Task: estimate the HSE06 ΔSCF on r²SCAN+rVV10 geometries result for a C atom (in C5H9O2; bonded to 3 H and C; one of 3 alike) of reacted tBuCOOH (split into C5H9O2 (on Si) and H (on O)) on dried amorphous SiO2, with strained, exposed Si and 1.4 free OH per nm² (coverage 0.69 per nm²) (remark: not checked against measurements; one small patch, and a learned potential made the glass; the surface is metastable, as it has a lower form; other products may be lower).
Answer: core-level C 1s binding-energy shift (relative to C bonded to 3 H and C in gaseous tBuCOOH, a mean over 3 such atoms) 0.11 eV

Task: estimate the r²SCAN-D4/SMD//B3LYP-D4 with 12 explicit outer waters result for the ionization equilibrium [Sn(HSO4)(H2O)4]⁺ ⇌ H⁺ + [Sn(SO4)(H2O)3] + H2O in aqueous media (ligand, in any protonation state: sulfate) (remark: the same calculation in ωB97M-V/SMD missed its lab check; the method's mean absolute error on like measurements is 2.6 log units).
Answer: acid dissociation constant (pKa) at 25 °C -2.8

Task: estimate the HISS result for C on O's site next to a vacancy of O in α-Al2O3 in R-3c (net spin 1 μB at charge +3 and 0 μB at charge +2) (remark: it has rearranged away from the named sites; one charge is never the lowest (negative U); such barriers missed their lab check, and real ones can be far lower).
Answer: hole capture barrier Eb (classical, CCD, initial charge state q = +2) 0.27 eV and Marcus barrier for hole capture in charge state +2 0.21 eV

Task: estimate the G0W0@ωB97X-D3(BJ)//ωB97X-D3(BJ) result for gaseous GaMe(NiPr2) (name: (diisopropylamido)(methyl)gallium) (remark: not checked against measurements).
Answer: negative of the energy of occupied level 7 relative to vacuum, counted from the highest, degenerate levels grouped 12.6 eV, negative of the energy of occupied level 8 relative to vacuum, counted from the highest, degenerate levels grouped 13.5 eV, negative of the energy of occupied level 9 relative to vacuum, counted from the highest, degenerate levels grouped 13.9 eV, negative of the energy of occupied level 10 relative to vacuum, counted from the highest, degenerate levels grouped 14.1 eV, negative of the energy of occupied level 11 relative to vacuum, counted from the highest, degenerate levels grouped 14.6 eV and negative of the energy of occupied level 12 relative to vacuum, counted from the highest, degenerate levels grouped 14.8 eV

Task: estimate the PBEsol on r²SCAN geometries result for vacancy-mediated migration of Ag in HfC in No. 225 (substitutional on the Hf site, paired with a Hf vacancy, chemical potentials limited by the elemental phases or spontaneous vacancy formation, competing compounds neglected) (remark: the same calculation in r2SCAN missed its lab check; an upper bound; a lower path may be missing; diffusion in real samples may be far faster).
Answer: diffusion activation energy at the equilibrium vacancy concentration under Hf-rich conditions 11.58 eV and diffusion activation energy at the equilibrium vacancy concentration under C-rich conditions 10.36 eV

Task: estimate the binary-encounter-Bethe (BEB) theory on G0W0 levels//ωB97X-D3(BJ) result for gaseous Si3H8 (name: trisilane) (remark: not checked against measurements).
Answer: total cross section for ionization by electron impact at 12 eV 0.464 Å², total cross section for ionization by electron impact at 15 eV 2.64 Å², total cross section for ionization by electron impact at 20 eV 6.43 Å², total cross section for ionization by electron impact at 30 eV 11.2 Å², total cross section for ionization by electron impact at 50 eV 13.8 Å² and total cross section for ionization by electron impact at 70 eV 13.7 Å²

Q: What does r²SCAN+rVV10//rev-vdW-DF2 give for the reaction SiH3N(CH3)2* → N(CH3)2* + SiH3* on Si-terminated NbSi2(10-12) precovered with 16.3 F per nm² (1.53 nm² cell) (remark: the same calculation in rev-vdW-DF2 missed its lab check on clean surfaces' barriers; the layer has a lower arrangement that the search missed; a structure isn't fully relaxed; the surface itself rearranges; the layer rearranges into a higher form than its reference, and a lower one may exist; may include a further rebuilding of the surface; the barrier may be too low, as DFT didn't follow the whole path)?
A: The energy of the activated complex relative to the reactant in the gas phase is 1.53 eV.

Q: What does r2SCAN give for Cl on Se's site next to O on Se's site in 2H-WSe2 in P63/mmc (2H polytype, at the measured lattice, charge 0, Cs symmetry, local vibrational mode: the 2nd highest of 4)?
A: The harmonic ¹⁶O → ¹⁸O isotope shift for the defect O atom is -27.4 1/cm.

Q: What does r²SCAN on HSE06 geometries give for Y-site Cu in C-type Y2O3 (charge state 0, S = 1, Y site with 6 O neighbors at 2.28 Å on average, approximate S6 symmetry)?
A: The total spin population on the Cu atoms is 0.93 electrons, the total spin population on the O atoms is 1.06 electrons and the total spin population on the Y atoms is 0.01 electrons.

Task: estimate the BEEF-vdW on rev-vdW-DF2 geometries result for an ordered monolayer of the alkene C8H8 (C-H* + R-CH=CH2 → C-CH2CH2R*, R = phenyl) on H-terminated diamond(111), with one H on each top C atom (2-molecule cell, 4.56 molecules/nm²) (remark: this kind of calculation missed its lab check; such changes were mostly too negative).
Answer: coating-induced work function change Δφ from the vacuum level shift under flat-band conditions -0.23 eV

Q: What does PBE0-D3(BJ)/SMD//B3LYP-D4 give for the aqueous oxidation of the Si-Si bond of Si(OH)F-Si on an edge of a ten-atom cage cut from silicon and capped with H, as on a (100) face (a cluster model of silicon) by H2O2 with F⁻ (3 further explicit waters, etchant at 1 mol/L, its parts already together, multistep oxidation) (remark: this method missed its lab check; the change with temperature is unreliable)?
A: The common logarithm of the transition-state theory (TST) rate per bond per second with 1 molar pre-associated etchant at 80 °C is 5.6.

Q: What does LC-ωPBE give for a Si dangling bond backed by two O and one Si near the SiO2/Si(111) interface (1.4 Å into the amorphous SiO2 from interface 1, total charge 0, reaction: Si• + HCl → Si-Cl + H) (remark: one path at one site in one model; an end point may not be fully relaxed; not checked against measurements)?
A: The reaction energy ΔEr with non-interacting reactants and non-interacting products is -0.10 eV.